Computed values

At the r2SCAN+rVV10 level, an unsupported 7-cation-layer Hf0.5Zr0.5O2 (100) slab cleaved from the monoclinic P21/c phase (alternating Hf and Zr planes, bare surfaces) (remark: not checked against measurements; the k-mesh can miss a band edge) shows a higher of the two faces' vacuum levels minus the valence band edge energy of 7.47 eV, an ionisation energy on the lower-vacuum-level side of 7.24 eV, an EA (higher-vacuum-level surface) of 3.51 eV, an EA (lower-vacuum-level face) of 3.28 eV and a calculated bandgap (counting any surface states) of 3.96 eV.
At the RPBE//rev-vdW-DF2 level, SiH2* → SiH* + H* on the Mo/Si-terminated (110) surface of tetragonal MoSi2 (remark: not checked against measurements) shows a reaction energy at infinite separation of the adsorbed species of 0.11 eV.
According to r2SCAN+rVV10, a free-standing (001) film of 6 cation layers cut from β (C2/m) Ga2O3 (indexed on a 12.2 × 3.0 × 5.8 Å cell, 2×1 cell, with 2 H2O taken up on each face per 37 Å² cell) (remark: not checked against measurements) has a mean cation–anion bond length in cation layer 1 (numbered from the surface, average of the two faces) of 1.923 Å, a mean cation–anion bond length in cation layer 2 (numbered from the surface, average of the two faces) of 1.931 Å and a mean cation–anion bond length in cation layer 3 (numbered from the surface, average of the two faces) of 1.930 Å.
At the rev-vdW-DF2 level, the reaction Ti(N(CH3)2)2* + H* → Ti(N(CH3)2)* + HN(CH3)2* on N/Ti-terminated TiN(100) (remark: this method puts whole depositions too far uphill) shows a reaction energy at infinite separation of the adsorbed species of 1.06 eV.
At the GGA-PBEsol level, HfO2 in space group Pca2₁ (No. 29) (film orientation (001), biaxial strain +3%, switching mode uniform, path via Pbcm with O through the cation planes) (remark: the same calculation in r2SCAN+rVV10 missed its lab check; real films switch at far lower fields) shows an intrinsic Ec from the steepest slope of the path (forward) of 16.6 MV/cm and an intrinsic coercive field for backward switching, from the steepest slope of the energy path of 16.4 MV/cm.
At the GGA-PBEsol level, the band of the bend of SiH bonded to three Si (4 modes per cell) at the reacting site after the step Si-H* + Hf(NEtMe)4 → Si-Hf(NEtMe)3* + HNEtMe on Si(100)-(2×1), with one H on each dimer atom (1.2 nm² cell) (remark: not checked against measurements; the product may have lower forms) shows an IR intensity per cell from the dynamic dipole normal to the surface of 0.3 km/mol.
According to rev-vdW-DF2, hexafluoroacetylacetone (enol) adsorbed on bare Cu(111) (molecular adsorption, coverage 1.14 nm⁻²) (remark: the same calculation in r2SCAN+rVV10 missed its lab check) has an adsorption energy E_ads (negative = exothermic) of -0.28 eV.
According to HSE, Ga on N's site in wurtzite GaN [P63mc] (charge +3, spin 1/2, about Cs symmetry, nucleus: Ga with 3 N at 1.89 Å, 3.38 Å from the atom with the most spin) (remark: this charge is never the stable one; the isotropic part lacks core polarization) has a gallium-69 hyperfine parameter along the principal axis of weakest coupling of 22.3 MHz, an intermediate-magnitude principal value of the ⁶⁹Ga hyperfine tensor of 22.5 MHz and a largest-magnitude principal value of the ⁶⁹Ga hyperfine tensor of 40.4 MHz.